Computed values

At the PET-OMat-S (machine-learned potential) level, LaCrGe2 in Cmcm shows a modulus of rigidity (Hill average) of 21.87 GPa and a Hill Young's modulus E<sub>H</sub> of 59.91 GPa. At the PET-MAD-S 1.6+D3(BJ) (machine-learned potential) level, In3GaSe3S in P3m1 shows a modulus of rigidity (Hill average) of 17.02 GPa, a Hill Young's modulus E<sub>H</sub> of 43.18 GPa, a C<sub>11</sub> of 77.27 GPa, a C<sub>12</sub> of 25.82 GPa, a C<sub>13</sub> of 12.63 GPa and a C<sub>33</sub> of 41.08 GPa. According to PBE, MgZnS<sub>2</sub> in P4/mmm, No. 123 has a modulus of rigidity (Hill average) of 48.13 GPa, a Hill Young's modulus E<sub>H</sub> of 120.1 GPa, a C<sub>11</sub> of 147.0 GPa, a C<sub>12</sub> of 39.36 GPa, a C<sub>13</sub> of 51.44 GPa and a C<sub>33</sub> of 136.0 GPa. At the PET-MAD-S 1.6 (machine-learned potential) level, C<sub>3</sub>GeSi<sub>6</sub> in R3m, No. 160 shows a modulus of rigidity (Hill average) of 82.00 GPa, a Hill Young's modulus E<sub>H</sub> of 201.4 GPa, a C<sub>11</sub> of 206.8 GPa, a C<sub>12</sub> of 52.33 GPa, a C<sub>13</sub> of 73.53 GPa and a C<sub>33</sub> of 334.5 GPa. According to Stillinger-Weber (force field), Hg<sub>6</sub>S<sub>5</sub>Se in P3m1, No. 156 has a modulus of rigidity (Hill average) of 23.18 GPa, a Hill Young's modulus E<sub>H</sub> of 62.18 GPa, a C<sub>11</sub> of 98.22 GPa, a C<sub>12</sub> of 51.57 GPa, a C<sub>13</sub> of 46.58 GPa and a C<sub>33</sub> of 102.7 GPa. According to MACE-MPA-0 (machine-learned potential), TiN in P6<sub>3</sub>/mmc, No. 194 (on the lattice of ZrN) has a modulus of rigidity (Hill average) of 36.11 GPa, a Hill Young's modulus E<sub>H</sub> of 92.03 GPa, a C<sub>11</sub> of 145.0 GPa, a C<sub>12</sub> of 84.86 GPa, a C<sub>13</sub> of -39.35 GPa and a C<sub>33</sub> of 310.7 GPa. Measurements on unstrained TiN (Fm-3m) find a shear modulus of 173 GPa (Brillouin scattering) and a Young's modulus of 345 GPa. At the rigid-ion Morse (force field) level, ScAlO<sub>3</sub> in R32, No. 155 (R3 order with 29% unlike pairs) shows a modulus of rigidity (Hill average) of 100.1 GPa, a Hill Young's modulus E<sub>H</sub> of 263.4 GPa, a maximum zone-centre vibrational frequency of the computational cell of 854.5 1/cm, a relative energy vs. R3c ordering of 0.600 meV/atom, a Poisson's ratio (Voigt–Reuss–Hill average) of 0.316 and a longitudinal sound velocity v<sub>l</sub> (polycrystalline) of 9.694 km s⁻¹. When ScAlO3 (perovskite, Pnma) is measured, the shear modulus is 140 GPa (isotropic aggregate value) and the longitudinal speed of sound is 10.08 km/s (isotropic aggregate). At the PBEsol level, Ba2TiMnO6 in Fm-3m (remark: not the ground state) shows a modulus of rigidity (Hill average) of 116.3 GPa, a Hill Young's modulus E<sub>H</sub> of 287.3 GPa, a C<sub>11</sub> of 312.0 GPa, a C<sub>12</sub> of 114.6 GPa, a C<sub>44</sub> of 129.8 GPa and a maximum local spin moment of 2.586 μ_B. At the PBE+D3(BJ) level, BiSb in R3m, No. 160 shows a modulus of rigidity (Hill average) of 24.70 GPa, a Hill Young's modulus E<sub>H</sub> of 61.70 GPa, a C<sub>11</sub> of 93.14 GPa, a C<sub>12</sub> of 24.20 GPa, a C<sub>13</sub> of 25.72 GPa and a C<sub>33</sub> of 48.00 GPa. According to r2SCAN+rVV10, Bi<sub>5</sub>AsSe<sub>3</sub>Te<sub>3</sub> in P3m1, No. 156 has a modulus of rigidity (Hill average) of 21.93 GPa, a Hill Young's modulus E<sub>H</sub> of 54.79 GPa, a C<sub>11</sub> of 84.64 GPa, a C<sub>12</sub> of 24.03 GPa, a C<sub>13</sub> of 23.98 GPa and a C<sub>33</sub> of 38.49 GPa. At the PET-OMat-S (machine-learned potential) level, w-BN in P6<sub>3</sub>mc, No. 186 shows a modulus of rigidity (Hill average) of 376.2 GPa, a Hill Young's modulus E<sub>H</sub> of 837.2 GPa, a C<sub>11</sub> of 910.3 GPa, a C<sub>12</sub> of 143.6 GPa, a C<sub>13</sub> of 28.09 GPa and a C<sub>33</sub> of 1021 GPa. When BN (cubic, F-43m) is measured, the shear modulus is 405 GPa (polycrystal, 298 K, binderless sintered, grain size 2-12 um). When BN (phase not stated) is measured, the Young's modulus is 83 GPa (ceramic, hot-pressed, 5% porosity). At the PET-MAD-S 1.6 (machine-learned potential) level, HfZr<sub>3</sub>Mo<sub>2</sub>N<sub>6</sub> in P-3m1, No. 164 shows a modulus of rigidity (Hill average) of 144.9 GPa, a Hill Young's modulus E<sub>H</sub> of 365.8 GPa, a C<sub>11</sub> of 394.2 GPa, a C<sub>12</sub> of 135.9 GPa, a C<sub>13</sub> of 190.5 GPa and a C<sub>33</sub> of 529.4 GPa. According to MACE-MPA-0 (machine-learned potential), KLaZr<sub>2</sub>O<sub>6</sub> in P4/mmm, No. 123 has a modulus of rigidity (Hill average) of 79.35 GPa, a Hill Young's modulus E<sub>H</sub> of 205.0 GPa, a C<sub>11</sub> of 291.9 GPa, a C<sub>12</sub> of 82.65 GPa, a C<sub>13</sub> of 99.61 GPa and a C<sub>33</sub> of 334.3 GPa. At the PET-OMat-S (machine-learned potential) level, IrNi<sub>7</sub>Si<sub>4</sub> in P-3m1, No. 164 shows a modulus of rigidity (Hill average) of 64.99 GPa, a Hill Young's modulus E<sub>H</sub> of 177.2 GPa, a C<sub>11</sub> of 338.8 GPa, a C<sub>12</sub> of 221.5 GPa, a C<sub>13</sub> of 131.0 GPa and a C<sub>33</sub> of 320.6 GPa. According to MEAM (force field), CrFe<sub>2</sub> in Fmmm, No. 69 has a modulus of rigidity (Hill average) of 85.69 GPa and a Hill Young's modulus E<sub>H</sub> of 222.7 GPa. At the PET-OMat-S (machine-learned potential) level, CsCr2P2 in I4/mmm shows a modulus of rigidity (Hill average) of 22.48 GPa, a Hill Young's modulus E<sub>H</sub> of 53.37 GPa, a C<sub>11</sub> of 73.33 GPa, a C<sub>12</sub> of 24.22 GPa, a C<sub>13</sub> of 8.42 GPa and a C<sub>33</sub> of 42.04 GPa.